DFT results

Crystal & Space group & Theory & D(E) averaged from about 0.2 eV below to about 0.2 eV above E$_F$ [states/eV per atom] \\
\hline
IrO$_4$Pt & P-3m1, trigonal & r²SCAN+rVV10 & 0.433 \\